{"compound": "CdSiAs2", "space_group": "P-4m2, #115", "system": "Al-on-Si substitution, 1-in-8 replacement", "method": "PBEsol", "ΔE_sub [eV]": -0.82}
{"compound": "Hg2Sb2O7 pyrochlore", "system": "neutral missing Sb atom, 44-atom supercell", "method": "HSE06", "remark": "doubtful: a missing or small moment may come from starting with too little spin, or none", "computed max. energy gap near E_F [eV]": 0.775, "computed energy of the lowest unoccupied state relative to the highest occupied state [eV]": 0.000}
{"compound": "La2LuNbO7", "space_group": "Ama2", "method": "r2SCAN", "harmonic average of the effective mass of holes over crystal directions [m_0]": 1.604}
{"compound": "SnNi2Y2", "space_group": "Immm, #71", "method": "v2-sregTM", "DOS near E_F (about ±0.2 eV) [states/eV per atom]": 0.731}
{"compound": "CuAu2Ta", "space_group": "P4mm, #99", "system": "(110) surface plane, film thickness 6.1 Å", "method": "r2SCAN+SOC", "DOS near E_F (about ±0.2 eV) [states/eV per atom]": 0.631}
{"compound": "AuTa4C2As", "space_group": "P-6m2, #187", "system": "(11-20) surface plane, film thickness 8.1 Å", "method": "r2SCAN+SOC", "remark": "doubtful: it includes the strain energy of another functional's geometry", "surface energy σ [J/m²]": 2.50}
{"compound": "In3CuAu12", "space_group": "Amm2, #38", "system": "neutral missing Au atom (site 5 of 7), 32-site supercell, all Δμ = 0 relative to the elemental phases", "method": "HSE06", "remark": "doubtful: it includes the strain energy of another functional's geometry", "formation enthalpy [eV]": 0.34}
{"compound": "Pt", "system": "substitutional Mg atom, 1-in-27 replacement", "method": "HSE06", "DOS near E_F (about ±0.4 eV) [states/eV per atom]": 1.057}
{"compound": "CrCsP2S7", "space_group": "C2, #5", "system": "As-on-S substitution (site 1 of 4), 1-in-28 replacement", "method": "r2SCAN", "remark": "doubtful", "net spin magnetisation per cell [Bohr magnetons]": 11}
{"compound": "Pt2ZrS2Se4", "space_group": "Cm, #8", "system": "2D sheet, 2-layer slab", "method": "rVV10", "energy of cleavage [J/m²]": 0.46}
{"compound": "Ru2SrGe2", "space_group": "I4/mmm, #139", "system": "As-on-Ge substitution, 1-in-10 replacement", "method": "vdW-DF3-opt2", "DOS near E_F (about ±0.4 eV) [states/eV per atom]": 0.514}
{"compound": "NbTaN2", "space_group": "P-6m2, #187", "system": "(11-20) surface plane, film thickness 7.3 Å", "method": "r2SCAN", "work function φ [eV]": 4.37}
{"compound": "Al2Ga2Yb", "space_group": "I4/mmm, #139", "system": "(100) surface plane, film thickness 8.3 Å", "method": "r2SCAN", "work function φ [eV]": 4.24}
{"compound": "CuPdSr3", "space_group": "P2_1/m, #11", "method": "r2SCAN", "computed energy gap [eV]": 0.00}
{"compound": "infinite-layer CuCaO2", "method": "PBEsol", "DOS near E_F (about ±0.4 eV) [states/eV per atom]": 0.192, "shear modulus (VRH average) [GPa]": 70.87, "E_Hill [GPa]": 180.8, "elastic stiffness constant C11 [GPa]": 329.3, "elastic stiffness constant C12 [GPa]": 159.9, "elastic stiffness constant C13 [GPa]": 33.81}
{"compound": "NiRh2Mg", "space_group": "I-4m2, #119", "system": "neutral Mg-on-Rh antisite defect (site 1 of 2), 32-atom supercell", "method": "r2SCAN", "DOS near E_F (about ±0.4 eV) [states/eV per atom]": 0.901}
{"compound": "Ta9MoNb2C6", "space_group": "P3m1", "system": "far pair", "method": "r2SCAN+D3(BJ)-ATM", "DOS near E_F (about ±0.4 eV) [states/eV per atom]": 0.308}
{"compound": "TlScGeCl6", "space_group": "P312, #149", "method": "HSE06", "computed E_g (direct) [eV]": 4.425}
{"compound": "Cu5Ni", "space_group": "P-3m1, #164", "system": "(11-20) surface plane, film thickness 6.3 Å", "method": "HSE06", "remark": "doubtful", "work function φ [eV]": 4.29}
{"compound": "SnPbCa2O6", "system": "(010)-cut slab, thickness ≈ 12 Å, indices referred to the ordered cell", "method": "rMS-RPBEl", "electron affinity (EA) [eV]": 4.83}
{"compound": "Cu4Co3", "space_group": "Imm2, #44", "method": "MEAM (force field)", "remark": "without LO-TO splitting", "ω_max(Γ) [cm-1]": 254}
{"compound": "Ni4ZrSc2Si4", "space_group": "Immm, #71", "method": "PBEsol", "DOS near E_F (about ±0.4 eV) [states/eV per atom]": 0.521, "shear modulus (VRH average) [GPa]": 107.2, "E_Hill [GPa]": 264.1, "Poisson's ratio (Voigt–Reuss–Hill average)": 0.232}
{"compound": "LaAgOSe", "space_group": "P4/nmm", "system": "(100) surface, 10.2 Å film", "method": "r2SCAN", "IP [eV]": 3.79}
{"compound": "Sc4Ge2O", "space_group": "I4/mmm", "system": "(100) surface, 6.2 Å film", "method": "PBEsol", "DOS near E_F (about ±0.2 eV) [states/eV per atom]": 1.060}
{"compound": "MoRe3O12", "space_group": "Pmmm, #47", "system": "Ta-on-Re substitution (site 1 of 2), 1-in-6 replacement", "method": "PBEsol", "remark": "doubtful: two programs disagree under PBEsol", "ΔE_sub [eV]": -3.68}
{"compound": "Al4GaInP6", "space_group": "P1, #1", "method": "HSE06", "shear modulus (VRH average) [GPa]": 49.15, "E_Hill [GPa]": 124.0, "energy relative to the composition-weighted average of InAl2P3 and GaAl2P3 in their Cc forms [meV atom⁻¹]": 4.793, "Poisson's ratio (Voigt–Reuss–Hill average)": 0.261, "H_V (empirical estimate) [GPa]": 7.422, "polycrystalline longitudinal sound velocity [km s⁻¹]": 6.982}
{"compound": "Al3GaIn4N8", "space_group": "Pm, #6", "system": "neutral Ga-on-In antisite defect (site 4 of 4), 32-site supercell, all Δμ = 0 relative to the elemental phases", "method": "HSE06", "remark": "doubtful: it includes the strain energy of another functional's geometry", "formation enthalpy [eV]": -1.42}
{"compound": "VS2N3Cl2", "space_group": "P-1, #2", "system": "P-on-N substitution (next to 1 S and 1 V), 16.7% P substitution", "method": "HSE06+D3(BJ)", "computed max. energy gap near E_F [eV]": 1.311, "computed energy of the lowest unoccupied state relative to the highest occupied state [eV]": 1.311, "net spin magnetisation per cell [Bohr magnetons]": 2}
{"compound": "mitrofanovite Pt3Te4", "method": "r2SCAN+SOC", "DOS near E_F (about ±0.4 eV) [states/eV per atom]": 0.331}
{"compound": "RhLiCs2Cl6", "space_group": "P-3m1, #164", "method": "HSE06", "computed max. energy gap near E_F [eV]": 3.573, "computed energy of the lowest unoccupied state relative to the highest occupied state [eV]": 3.573}
{"compound": "Al2In2AsSb3", "space_group": "Pm, #6", "system": "neutral missing Sb atom (site 2 of 3), 32-site supercell, all Δμ = 0 relative to the elemental phases", "method": "r2SCAN", "remark": "doubtful", "formation enthalpy [eV]": 2.33}
{"compound": "AlRh2Mo", "space_group": "P4/mmm, #123", "system": "(110) surface plane, film thickness 9.9 Å", "method": "PBEsol", "work function φ [eV]": 4.69}